Simulation summary

Q: What does hybrid DFT (HSE06) give for PuNaCO₅ in P6₃/mmc, No. 194 (under biaxial strain of +3.6% in the (11-20) plane, other dimensions fixed)?
A: The highest spin magnetic moment among all atomic sites is 2.431 Bohr magnetons.

Task: estimate the HSE06+D3 result for C2Cl3N in Cmc21 (at 3 GPa).
Answer: calculated energy band gap 5.74 eV

Q: What does hybrid DFT (HSE06) give for CaSr3Pd in I4mm (on the lattice of BaSr3Pd)?
A: The calculated energy band gap is 0.00 eV.

Task: estimate the DFT (r2SCAN) result for AuRbF₆ in R-3, No. 148 (under biaxial strain of +1% in the (0001) plane, other dimensions fixed).
Answer: strain energy -0.214 meV/atom and mean in-plane stress (negative in compression) 0.485 GPa

Task: estimate the DFT (LDA) result for Pd₂NiCo in P-6m2, No. 187.
Answer: net spin moment 0.81 μB/atom

Task: estimate the DFT (r2SCAN) result for NbP₂ in C2/m, No. 12 ((010) in-plane biaxial strain of -2%).
Answer: strain energy 16.60 meV/atom and mean in-plane stress (negative in compression) -8.407 GPa

Q: What does hybrid DFT (HSE06) give for ZnCN₂ in P6₃/mmc, No. 194?
A: The formation energy is -0.01 eV/atom.

Q: What does MEAM (force field) give for Co₇Fe in Cmmm, No. 65?
A: The arithmetic mean of the Voigt and Reuss shear moduli is 83.67 GPa, the polycrystalline Young's modulus (Hill) is 220.8 GPa, the total-energy difference E − E_Fm-3m is -0.47 meV/atom, the Poisson's ratio (Hill) is 0.319, the longitudinal sound velocity vl (polycrystalline) is 6.024 km s⁻¹ and the transverse elastic wave velocity in the polycrystal is 3.103 km s⁻¹.